First-principles data

crystal  space group  system  functional  result
hexagonal Hf4C2AsS  #187  -  revTPSS  589 nm reflectivity 45.70 %; index of refraction n for 589 nm light 2.933; k at 589 nm 2.477; index of refraction n for 193 nm light 2.261; k at 193 nm 2.029
cubic In2La6C  #225  under an applied pressure of 3 GPa  r²SCAN  mean atomic volume 29 Å3/atom